Within GGA-PBEsol, the band of the Hf-N stretch of N bonded to two C and Hf (mixed with the rock of CH3 bonded to C; rock of CH3 bonded to N; the higher in wavenumber of 2 such; 2 modes per cell) at the reacting site after the step N-H* + Hf(NEtMe)4 → N-Hf(NEtMe)3* + HNEtMe on α-cristobalite SiO2(101) with 4.9 NH2 per nm² (1.6 nm² cell) (remark: not checked against measurements; one of several forms of this termination; the product may have lower forms; rough, from few k-points) is found to have an in-plane IR intensity per cell (x + y) of 140 km/mol.